Relaxed structures from a DFT study of these cases:
- a Ga vacancy with added 3 H near the interface of amorphous Al2O3 on amorphous InGaZnO4
- a Ga vacancy near the interface of amorphous Al2O3 on amorphous InGaZnO4

They can include metastable forms and reference structures, such as a clean host or a free molecule. Learned potentials proposed many of the starting structures, and made any amorphous part.

A periodic cell (Al52Ga19H3In20O158Zn20, charge +2), relaxed in r2SCAN:
272
Lattice="11 0 0 0 11 0 0 0 25.6374" pbc="T T T"
O 7.562 9.481 0.248
Ga 8.348 3.733 0.259
O 0.269 9.911 0.282
In 2.601 3.926 0.521
Zn 6.917 0.245 0.72
Zn 3.561 0.481 0.66
O 5.728 7.186 0.783
Ga 5.714 5.283 1.097
In 3.572 7.478 1.116
In 9.391 9.07 1.065
O 5.838 3.206 1.214
O 8.989 5.273 1.212
In 10.942 6.124 1.173
O 1.375 7.698 1.199
O 3.857 5.344 1.41
O 9.082 2.611 1.583
Zn 10.974 2.888 1.633
O 3.314 9.8 1.639
O 3.159 2.16 1.693
O 0.448 0.97 1.774
Zn 1.441 9.618 1.879
O 0.932 4.447 2.219
O 5.762 0.265 2.377
O 8.752 10.608 2.463
Ga 5.602 2.088 2.582
O 9.622 7.554 2.584
O 6.387 5.518 2.92
Zn 8.45 5.835 3.01
Ga 10.33 0.314 3.052
O 4.24 7.681 3.143
Zn 8.644 2.885 3.386
Ga 2.747 1.973 3.459
O 0.357 9.741 3.541
In 4.254 9.858 3.514
O 0.996 6.705 3.821
O 7.005 2.088 3.861
Zn 4.899 4.686 3.907
O 4.49 2.682 3.991
Ga 1.351 4.864 3.979
Ga 10.695 8.001 4.024
In 7.335 10.913 4.122
O 2.914 0.343 4.239
In 6.034 7.313 4.246
Zn 2.826 7.122 4.324
O 1.573 2.965 4.435
O 9.3 4.386 4.383
O 9.981 1.455 4.456
O 6.019 9.366 4.462
O 3.164 5.176 4.612
O 7.955 6.855 4.959
Zn 1.587 10.179 5.041
O 2.92 8.81 5.229
Zn 10.723 3.155 5.377
Ga 5.726 2.405 5.49
O 6.145 4.238 5.543
O 8.701 10.014 5.479
O 0.748 4.816 5.916
O 10.631 8.129 5.854
O 6.497 0.834 5.982
In 8.162 4.993 6.009
O 5.186 6.921 6.144
In 2.66 3.881 6.332
In 9.765 0.517 6.399
In 8.601 8.206 6.596
Zn 0.259 6.463 6.711
O 4.272 2.499 6.793
O 0.779 10.691 6.753
O 9.747 2.589 7.042
In 3.791 8.163 7.017
Zn 5.497 5.287 7.161
Zn 2.651 0.675 7.266
O 1.648 2.337 7.314
O 9.351 6.238 7.371
O 4.104 10.278 7.504
O 3.584 5.19 7.707
O 1.663 7.566 7.659
In 6.311 10.671 7.671
Ga 0.699 9.153 7.796
O 7.3 4.417 7.925
O 6.999 8.694 7.895
O 8.427 0.384 8.053
In 8.055 2.495 8.495
Ga 4.448 2.274 8.615
O 9.985 9.002 8.553
In 0.249 2.924 8.696
O 6.128 1.622 8.783
Zn 8.687 5.417 9.017
O 4.085 8.135 9.138
O 3.325 0.944 9.302
O 1.763 9.626 9.341
Ga 3.703 5.214 9.506
O 5.539 5.932 9.457
Ga 3.829 10.012 9.519
O 9.497 3.73 9.628
O 10.955 1.141 9.735
Zn 2.086 7.63 9.687
In 6.186 8.005 9.734
H 6.12 5.265 9.841
In 9.382 10.852 9.827
O 1.684 3.92 9.942
O 4.311 3.496 10.011
O 5.725 10.168 9.982
Ga 9.823 7.908 10.075
Zn 1.608 0.348 10.232
O 8.205 6.975 10.178
O 0.264 6.853 10.297
O 8.136 1.411 10.558
Zn 6.268 0.963 10.678
O 2.867 6.192 10.828
Ga 2.88 2.954 11.086
O 9.728 9.379 11.238
In 0.902 5.254 11.451
O 3.291 9.852 11.511
O 2.188 1.433 11.718
In 9.303 2.704 11.668
O 5.841 7.98 11.945
Zn 7.972 6.364 12.106
O 5.172 1.489 12.174
O 0.086 3.514 12.283
O 8.47 4.578 12.302
O 5.915 6.517 12.31
O 3.091 4.163 12.529
Zn 3.954 6.123 12.529
Zn 4.668 10.656 12.547
O 10.204 0.99 12.816
Ga 2.236 9.118 12.863
Ga 0.996 1.26 13.066
Ga 9.802 9.128 13.078
O 8.311 7.982 13.175
O 0.535 8.311 13.246
H 2.889 3.716 13.368
O 3.272 7.725 13.423
O 7.822 2.223 13.537
Ga 5.959 2.326 13.588
O 0.581 5.589 13.557
Ga 6.6 8.455 13.69
O 1.761 10.687 13.802
O 6.144 4.13 13.879
Al 7.995 4.101 13.929
O 6.079 10.235 13.884
Al 0.13 3.952 14.073
O 1.194 2.533 14.345
Al 0.66 7.027 14.515
O 9.646 10.038 14.639
O 4.261 5.737 14.696
In 9.305 1.157 14.765
O 9.518 3.614 14.801
H 3.816 4.871 14.869
O 7.776 5.678 14.875
Al 5.997 5.512 15.122
O 5.793 7.547 15.131
O 5.322 1.629 15.242
Al 3.683 7.499 15.193
Al 6.182 0.052 15.505
O 3.305 9.292 15.461
O 2.049 6.696 15.562
O 10.301 7.3 15.59
Al 1.988 10.469 15.55
O 3.136 3.679 15.774
O 0.594 4.242 16.044
O 7.788 0.477 16.093
Al 1.375 2.469 16.143
Al 8.686 6.594 16.134
Al 9.946 9.031 16.101
O 2.353 1.007 16.286
Al 2.13 5.082 16.265
O 8.27 8.38 16.299
Al 4.635 2.912 16.396
O 0.611 9.703 16.37
O 10.581 1.866 16.475
O 5.793 4.295 16.528
O 5.663 9.795 16.624
Al 9.812 3.566 16.711
Al 6.597 8.228 16.892
O 9.063 5.168 17.142
Al 4.05 9.331 17.096
O 8.053 2.917 17.209
O 4.048 7.568 17.188
O 6.971 6.458 17.306
Al 7.295 4.542 17.521
Al 7.899 1.239 17.713
O 4.343 2.091 17.902
O 2.477 5.277 17.938
O 2.869 10.227 17.91
O 1.592 2.623 18.035
Al 1.105 9.623 18.119
Al 2.722 1.087 18.191
Al 2.885 6.934 18.417
O 10.341 3.5 18.523
O 1.454 7.943 18.497
O 10.271 9.128 18.507
O 6.476 0.618 18.55
O 6.797 8.581 18.64
O 9.303 0.799 18.714
Al 10.891 1.785 18.686
O 0.916 0.257 18.832
Al 1.178 4.295 18.806
O 0.148 5.731 18.966
Al 7.288 6.895 19.13
Al 9.458 5.069 19.25
O 7.511 4.818 19.277
O 9.023 6.893 19.317
Al 10.777 7.455 19.262
Al 5.173 1.623 19.466
Al 6.374 10.091 19.628
Al 9.452 10.267 19.634
O 3.46 0.978 19.895
O 4.715 9.372 19.872
O 3.535 6.757 20.017
O 6.033 6.494 20.335
O 6.011 2.95 20.414
O 1.958 4.223 20.423
O 0.488 1.949 20.453
O 7.95 10.035 20.473
Al 0.961 0.214 20.74
Al 6.215 4.747 20.793
O 2.091 9.801 20.847
O 5.755 0.493 20.877
Al 4.928 7.85 20.88
Al 3.788 10.504 20.916
O 9.768 4.719 20.971
O 0.175 7.54 20.982
Al 2.988 5.514 21.135
O 10.413 10.415 21.073
Al 1.318 2.996 21.554
O 4.43 4.648 21.711
Al 6.609 1.839 21.761
Al 0.053 5.833 21.811
Al 1.707 8.19 21.815
O 6.21 8.642 21.901
O 3.581 8.199 22.099
O 1.807 6.276 22.189
Al 7.617 9.574 22.155
O 8.277 2.343 22.297
O 7.221 4.891 22.33
O 1.018 0.486 22.54
O 2.727 2.463 22.546
Al 8.918 4.204 22.474
O 0.415 3.968 22.668
O 3.939 10.949 22.726
Al 10.624 10.227 22.875
Al 4.168 3.406 22.952
O 9.105 9.071 22.994
O 7.132 0.093 23.136
O 5.641 2.436 23.136
O 9.807 6.019 23.065
Al 2.513 0.835 23.308
O 0.8 8.879 23.306
Al 4.157 7.917 23.712
Al 8.462 1.349 23.793
Al 6.608 5.769 23.759
O 5.047 6.45 23.784
Al 9.277 7.479 23.799
Al 5.4 10.801 23.753
O 9.978 0.471 24.18
O 9.323 3.721 24.264
O 7.609 7.152 24.303
Al 0.102 3.926 24.365
O 5.292 9.155 24.419
O 4.081 3.482 24.721
O 2.815 8.014 24.832
O 2.153 0.507 24.965
Al 5.734 2.652 25.047
Al 1.046 8.391 25.047
O 6.704 4.59 25.141
O 5.202 0.82 25.226
O 7.508 1.932 25.19
O 1.025 5.122 25.262
O 10.279 7.656 25.265
Al 6.533 8.204 25.261
O 0.586 2.553 25.366
Al 0.44 0.73 25.497

A periodic cell (Al52Ga19H3In20O158Zn20, charge +2), relaxed in r2SCAN:
272
Lattice="11 0 0 0 11 0 0 0 25.6374" pbc="T T T"
O 7.574 9.466 0.227
Ga 8.293 3.743 0.329
O 0.273 9.902 0.271
In 2.588 3.923 0.495
Zn 3.559 0.488 0.647
Zn 6.947 0.238 0.664
O 5.704 7.186 0.693
Ga 5.699 5.293 1.084
O 8.969 5.311 1.136
In 3.567 7.478 1.081
In 9.399 9.056 1.07
O 5.876 3.203 1.193
In 10.941 6.127 1.184
O 1.381 7.691 1.157
O 3.845 5.352 1.349
O 3.123 2.166 1.624
O 9.076 2.634 1.615
Zn 10.977 2.878 1.645
O 3.332 9.776 1.587
O 0.432 0.96 1.764
Zn 1.456 9.603 1.865
O 0.918 4.45 2.213
O 5.82 0.248 2.352
O 8.778 10.585 2.465
Ga 5.758 2.079 2.575
O 9.628 7.534 2.591
O 6.376 5.529 2.893
Zn 8.441 5.8 2.981
Ga 10.355 0.284 3.068
O 4.247 7.656 3.118
Ga 2.823 1.974 3.401
Zn 8.787 2.845 3.491
O 0.379 9.711 3.526
In 4.263 9.831 3.47
O 0.999 6.688 3.81
O 7.106 2.046 3.868
O 4.563 2.644 3.916
Zn 4.94 4.655 3.946
Ga 1.305 4.836 3.993
Ga 10.706 7.987 4.04
O 2.924 0.322 4.136
In 7.339 10.862 4.113
O 9.323 4.49 4.278
Zn 2.831 7.096 4.31
In 5.997 7.279 4.302
O 1.647 2.945 4.385
O 10.059 1.434 4.481
O 5.989 9.343 4.482
O 3.17 5.148 4.6
O 7.89 6.837 5.037
Zn 1.608 10.225 5.021
O 2.91 8.815 5.178
O 8.712 9.951 5.447
Ga 5.713 2.354 5.494
O 6.119 4.184 5.547
Zn 0.065 2.867 5.617
O 0.793 4.774 5.912
O 10.637 8.096 5.877
O 6.573 0.829 5.996
In 8.244 4.921 5.968
O 5.022 6.801 6.146
In 2.752 3.881 6.312
In 9.686 0.464 6.414
In 8.59 8.166 6.629
O 4.154 2.245 6.667
Zn 0.232 6.397 6.727
O 0.734 10.692 6.691
In 3.792 8.226 6.975
O 9.702 2.53 7.056
Zn 2.688 0.782 7.215
O 1.485 2.385 7.183
Zn 5.65 5.32 7.267
O 9.354 6.207 7.401
O 4.081 10.306 7.463
O 1.686 7.496 7.609
Ga 0.696 9.106 7.687
In 6.256 10.707 7.694
O 7.379 4.334 7.81
O 6.957 8.711 7.844
O 3.928 4.46 8.005
O 8.387 0.353 8.107
In 8.003 2.46 8.524
Ga 4.391 2.536 8.585
O 10.014 8.993 8.554
In 0.17 2.909 8.718
O 6.033 1.716 8.786
Zn 8.498 5.42 9.031
O 4.048 8.152 9.103
O 3.254 1.087 9.239
O 1.775 9.656 9.166
O 5.823 5.997 9.274
Ga 3.763 10.037 9.42
Zn 2.168 7.561 9.618
O 9.407 3.708 9.651
Ga 4.241 5.239 9.717
In 6.169 8.005 9.688
O 10.921 1.169 9.864
O 5.651 10.19 9.876
In 9.362 10.837 9.867
O 1.546 3.905 9.951
Ga 9.915 7.913 10.086
Zn 1.593 0.33 10.17
O 8.302 7.011 10.189
O 4.419 3.438 10.323
O 0.407 6.94 10.39
O 8.066 1.358 10.622
Zn 6.164 0.931 10.658
O 3.024 6.124 10.795
Ga 2.779 3.088 11.052
O 9.781 9.38 11.271
O 3.008 9.915 11.392
In 0.925 5.271 11.485
In 9.27 2.703 11.656
O 2.216 1.508 11.764
Zn 7.96 6.339 12.025
O 5.848 8.047 11.955
O 0.047 3.519 12.314
O 8.446 4.563 12.33
O 5.923 6.578 12.328
O 5.35 1.147 12.435
Zn 3.657 0.359 12.504
O 2.916 4.231 12.581
Zn 3.943 6.17 12.575
Ga 2.214 9.082 12.85
O 10.199 0.955 12.863
Ga 0.95 1.303 13.092
Ga 9.783 9.129 13.114
O 8.341 7.929 13.185
O 0.542 8.374 13.338
H 6.109 10.762 13.316
H 2.682 3.746 13.392
O 3.299 7.776 13.466
O 7.848 2.212 13.613
O 0.536 5.639 13.58
Ga 6.004 2.293 13.715
Ga 6.633 8.356 13.709
O 2.021 10.781 13.804
O 6.132 4.102 13.922
Al 7.995 4.11 13.958
Al 0.101 3.993 14.088
O 6.358 10.211 14.092
O 1.198 2.582 14.345
Al 0.666 7.059 14.571
O 4.269 5.758 14.693
O 9.621 10.023 14.687
In 9.309 1.131 14.825
O 9.512 3.653 14.836
H 3.821 4.89 14.841
O 7.758 5.675 14.91
Al 5.986 5.506 15.164
O 5.799 7.546 15.175
Al 3.726 7.566 15.265
O 5.349 1.597 15.352
O 2.075 6.723 15.588
O 3.441 9.304 15.593
Al 2.154 10.475 15.646
Al 6.221 0.051 15.734
O 10.319 7.307 15.659
O 3.143 3.696 15.774
Al 1.372 2.503 16.141
O 0.6 4.268 16.05
Al 8.7 6.595 16.146
O 7.844 0.475 16.209
Al 9.956 9.044 16.177
O 2.399 1.089 16.267
Al 2.144 5.097 16.258
O 8.268 8.363 16.319
O 0.658 9.729 16.312
Al 4.617 2.923 16.435
O 10.592 1.889 16.474
O 5.778 4.296 16.561
Al 9.805 3.581 16.718
O 5.691 9.751 16.757
Al 6.624 8.2 16.948
O 8.049 2.937 17.227
O 9.062 5.18 17.172
O 6.959 6.434 17.343
O 4.052 7.531 17.27
Al 4.129 9.298 17.445
Al 7.287 4.549 17.539
Al 7.89 1.282 17.798
O 2.798 10.298 17.822
O 4.33 2.123 17.944
O 2.47 5.253 17.937
O 1.578 2.635 18.042
Al 1.086 9.65 18.068
Al 2.712 1.135 18.181
Al 2.824 6.907 18.41
O 10.227 9.142 18.398
O 10.346 3.519 18.526
O 1.437 7.981 18.499
O 6.461 0.613 18.57
O 9.321 0.861 18.734
Al 10.895 1.807 18.69
O 6.826 8.526 18.706
O 0.864 0.252 18.825
Al 1.158 4.306 18.799
O 0.149 5.76 18.913
Al 9.47 5.082 19.227
Al 7.282 6.842 19.175
Al 10.764 7.465 19.248
O 7.516 4.798 19.302
O 9.02 6.894 19.346
Al 5.159 1.591 19.479
O 4.577 9.344 19.569
Al 9.483 10.311 19.591
Al 6.36 9.987 19.727
O 3.388 0.985 19.886
O 3.48 6.732 20.006
O 5.979 6.424 20.328
O 1.91 4.245 20.433
O 7.992 10.198 20.446
O 0.479 1.949 20.451
O 6.046 2.85 20.46
Al 0.978 0.212 20.714
Al 4.864 7.816 20.717
O 5.61 0.391 20.836
Al 6.195 4.667 20.796
O 2.096 9.796 20.823
O 9.802 4.738 20.946
Al 3.799 10.5 20.869
O 0.182 7.518 20.97
O 10.45 10.363 21.033
Al 2.98 5.494 21.149
O 6.209 8.804 21.458
Al 1.305 2.989 21.552
O 4.415 4.584 21.671
Al 6.634 1.68 21.822
Al 0.07 5.827 21.823
Al 1.705 8.208 21.788
O 3.62 8.24 22.016
Al 7.607 9.642 22.088
O 1.825 6.293 22.212
O 8.303 2.361 22.262
O 7.223 4.881 22.31
Al 8.914 4.218 22.409
O 0.996 0.492 22.514
O 2.707 2.457 22.544
O 0.403 3.965 22.671
O 3.895 10.937 22.712
Al 4.171 3.365 22.936
Al 10.605 10.247 22.85
O 7.005 0.113 22.985
O 9.066 9.087 22.96
O 5.638 2.401 23.133
O 9.793 5.974 23.083
Al 2.486 0.823 23.292
O 0.778 8.886 23.279
Al 4.145 7.906 23.645
Al 6.59 5.758 23.726
O 5.033 6.438 23.651
Al 5.365 10.821 23.716
Al 9.269 7.484 23.768
Al 8.723 1.728 23.882
O 10.016 0.529 24.187
O 9.319 3.555 24.246
O 7.584 7.166 24.216
O 5.354 9.125 24.26
Al 0.105 3.921 24.37
O 4.087 3.473 24.703
O 2.82 8.032 24.778
O 2.149 0.495 24.95
Al 5.729 2.628 25.03
Al 1.041 8.394 25.02
O 6.703 4.606 25.119
O 5.207 0.795 25.218
O 7.513 1.94 25.185
O 1.002 5.134 25.249
O 10.266 7.662 25.237
Al 6.545 8.215 25.212
O 0.604 2.558 25.37
Al 0.454 0.724 25.51

A periodic cell (Al52Ga19H3In20O158Zn20), relaxed in r2SCAN:
272
Lattice="11 0 0 0 11 0 0 0 25.6374" pbc="T T T"
Ga 8.344 3.723 0.23
O 7.556 9.479 0.222
O 0.259 9.902 0.234
In 2.569 3.939 0.496
Zn 6.894 0.231 0.698
Zn 3.531 0.524 0.653
O 5.725 7.183 0.75
In 9.388 9.08 1.038
Ga 5.69 5.282 1.076
O 8.969 5.295 1.103
In 10.931 6.123 1.142
In 3.575 7.499 1.083
O 5.79 3.209 1.179
O 1.371 7.705 1.157
O 3.832 5.37 1.34
O 3.043 2.172 1.649
O 9.061 2.639 1.588
Zn 10.965 2.873 1.594
O 3.306 9.84 1.643
O 0.384 0.95 1.722
Zn 1.431 9.636 1.835
O 0.903 4.448 2.169
O 5.792 0.277 2.378
O 9.577 7.543 2.529
O 8.749 10.596 2.46
Ga 5.758 2.111 2.574
O 6.376 5.525 2.886
Zn 8.422 5.795 2.924
Ga 10.323 0.312 3.059
O 4.253 7.694 3.1
Ga 2.798 2.001 3.44
Zn 8.806 2.885 3.463
O 0.343 9.728 3.483
In 4.207 9.877 3.537
O 0.974 6.704 3.703
O 7.117 2.107 3.838
O 4.551 2.681 3.891
Zn 4.94 4.686 3.95
Ga 1.273 4.869 3.949
Ga 10.665 7.982 3.954
In 7.322 10.902 4.107
Zn 2.8 7.111 4.219
O 2.86 0.381 4.281
O 9.348 4.534 4.25
In 5.996 7.303 4.276
O 1.606 3.013 4.371
O 10.067 1.465 4.475
O 3.159 5.194 4.541
O 5.975 9.366 4.475
O 7.89 6.889 5.008
Zn 1.496 10.147 5.045
O 2.865 8.807 5.107
Ga 5.706 2.429 5.476
O 6.138 4.241 5.545
O 8.696 10.063 5.483
Zn 0.046 2.968 5.614
O 10.61 8.155 5.756
O 6.497 0.857 5.906
O 0.8 4.922 5.891
In 8.284 4.991 5.951
O 5.02 6.824 6.128
In 2.727 4.032 6.307
In 9.714 0.552 6.462
O 4.109 2.382 6.563
In 8.613 8.234 6.576
Zn 0.275 6.573 6.711
O 0.754 10.747 6.748
Zn 2.715 0.921 6.925
In 3.795 8.274 6.907
O 9.673 2.648 7.008
O 1.447 2.517 7.126
O 4.044 10.381 7.221
Zn 5.674 5.383 7.311
O 9.406 6.318 7.364
O 1.683 7.709 7.642
In 6.314 10.809 7.641
O 7.436 4.481 7.798
O 6.991 8.79 7.801
Ga 0.763 9.317 7.945
O 3.911 4.551 8.001
O 8.388 0.431 8.122
In 8.069 2.584 8.511
Ga 4.348 2.673 8.499
O 6.054 1.955 8.56
In 0.235 3.074 8.744
O 10.071 9.091 8.686
O 3.239 1.185 8.997
Zn 8.612 5.512 9.007
O 4.107 8.338 9.024
Ga 3.794 10.253 9.126
O 5.776 6.046 9.297
O 1.894 9.803 9.403
O 10.855 1.192 9.592
O 9.473 3.824 9.643
Zn 2.212 7.624 9.643
In 6.183 8.051 9.597
O 5.559 10.53 9.672
Ga 4.203 5.269 9.794
Zn 1.598 0.665 9.974
O 1.697 3.827 10.022
In 9.301 10.925 9.971
O 8.298 7.005 10.196
Ga 9.921 7.909 10.172
O 4.481 3.441 10.294
O 0.423 6.949 10.417
Zn 6.061 1.339 10.461
O 8.031 1.545 10.55
O 3.022 6.27 10.715
Ga 2.936 3.03 11.258
O 9.558 9.366 11.344
O 6.575 8.933 11.508
In 1.224 5.294 11.571
H 7.522 9.144 11.554
O 2.247 1.368 11.667
In 9.247 2.815 11.701
O 3.429 9.989 11.84
H 3.128 10.939 11.857
Zn 7.672 6.274 11.976
O 5.263 1.246 12.185
O 0.118 3.451 12.303
Zn 5.373 10.318 12.296
O 8.273 4.533 12.388
O 2.963 4.272 12.592
O 10.098 0.971 12.709
O 5.812 6.657 12.683
H 4.067 7.467 12.731
Ga 0.886 1.367 12.919
Ga 2.256 9.178 13.085
Zn 4.578 5.127 13.19
Ga 9.764 8.984 13.173
O 8.383 7.726 13.291
O 0.586 8.295 13.325
O 3.411 7.727 13.41
O 0.431 5.599 13.529
Ga 5.949 2.103 13.618
O 7.812 2.173 13.724
Ga 6.584 8.055 13.722
O 1.577 10.749 13.788
O 5.943 3.903 13.862
Al 7.812 4.064 14.029
O 6.278 9.925 14.002
Al 0.126 3.948 14.11
O 0.98 2.386 14.394
Al 0.601 6.967 14.55
O 9.609 9.958 14.697
In 9.366 1.097 14.777
O 9.472 3.731 14.844
O 7.509 5.571 15.04
O 4.149 5.669 15.214
O 5.366 1.408 15.279
Al 3.686 7.454 15.273
O 5.71 7.561 15.351
O 3.194 9.304 15.387
O 2.021 6.746 15.499
Al 1.84 10.489 15.508
Al 6.285 10.874 15.512
O 10.258 7.261 15.626
O 3.111 3.358 15.837
Al 5.838 5.676 15.802
O 0.736 4.266 15.967
Al 2.505 5.035 16.01
Al 8.686 6.502 16.038
Al 1.464 2.491 16.123
O 7.861 0.344 16.16
Al 9.871 8.979 16.209
O 2.273 0.922 16.345
Al 4.639 2.705 16.382
O 8.204 8.223 16.384
O 0.552 9.667 16.392
O 10.559 1.867 16.523
Al 9.801 3.554 16.687
O 5.772 4.071 16.705
O 5.625 9.79 16.721
Al 6.517 8.203 16.966
Al 3.969 9.386 17.024
O 8.082 2.836 17.24
O 8.971 5.152 17.177
O 3.953 7.644 17.211
O 6.66 6.335 17.393
Al 7.284 4.377 17.613
Al 7.911 1.167 17.731
O 2.517 5.278 17.786
O 4.323 1.919 17.912
O 2.838 10.183 17.978
O 1.579 2.588 18.054
Al 1.082 9.608 18.113
Al 2.681 1.038 18.207
Al 2.809 6.92 18.369
O 10.344 3.516 18.488
O 1.383 7.934 18.516
O 10.181 9.1 18.457
O 6.497 0.575 18.6
Al 10.885 1.785 18.637
Al 1.214 4.321 18.648
O 6.777 8.509 18.702
O 0.869 0.223 18.843
O 9.3 0.789 18.757
O 0.148 5.728 18.934
Al 9.472 5.04 19.231
Al 7.232 6.806 19.156
Al 10.725 7.433 19.243
O 7.497 4.762 19.333
O 8.977 6.841 19.309
Al 5.137 1.55 19.477
Al 6.356 10.047 19.646
Al 9.428 10.25 19.634
O 3.401 0.946 19.947
O 4.697 9.353 19.898
O 3.496 6.746 19.969
O 1.948 4.223 20.329
O 0.448 1.926 20.448
O 5.96 2.906 20.412
O 5.984 6.438 20.367
O 7.933 10.011 20.488
Al 0.931 0.2 20.73
Al 6.166 4.695 20.802
O 2.046 9.764 20.848
O 5.726 0.453 20.901
Al 4.899 7.821 20.859
Al 3.738 10.456 20.925
O 9.753 4.69 20.958
O 0.117 7.513 20.971
Al 2.961 5.495 21.076
O 10.395 10.37 21.066
Al 1.313 3.009 21.471
O 4.389 4.623 21.693
Al 6.578 1.804 21.75
Al 0.032 5.803 21.79
Al 1.671 8.16 21.783
O 6.196 8.596 21.9
O 1.788 6.261 22.14
O 3.557 8.178 22.076
Al 7.59 9.548 22.161
O 8.243 2.318 22.267
O 7.188 4.858 22.325
Al 8.879 4.175 22.441
O 0.987 0.445 22.538
O 2.695 2.443 22.503
O 0.443 3.976 22.625
O 3.902 10.923 22.733
Al 4.13 3.379 22.928
Al 10.602 10.196 22.862
O 9.082 9.049 22.995
O 7.11 0.077 23.137
O 5.61 2.413 23.122
O 9.791 5.986 23.056
Al 2.478 0.827 23.287
O 0.773 8.84 23.282
Al 6.584 5.757 23.742
Al 4.153 7.916 23.682
Al 5.373 10.801 23.744
Al 8.445 1.347 23.777
O 5.025 6.439 23.763
Al 9.268 7.453 23.784
O 9.947 0.455 24.162
O 9.309 3.672 24.211
Al 0.088 3.921 24.315
O 7.594 7.137 24.278
O 5.287 9.15 24.401
O 4.046 3.465 24.693
O 2.814 8.034 24.804
O 2.132 0.508 24.947
Al 5.709 2.652 25.027
Al 1.037 8.38 25.02
O 6.68 4.574 25.112
O 5.183 0.816 25.22
O 7.488 1.929 25.176
O 1.001 5.123 25.215
O 10.268 7.649 25.243
Al 6.532 8.2 25.236
O 0.555 2.548 25.319
Al 0.412 0.726 25.464
